NaW2O6 in Fm-3m by DFT (r2SCAN) => bulk modulus K 246 GPa
LuHfAsSe in R3m by DFT (r2SCAN) => bulk modulus K 98 GPa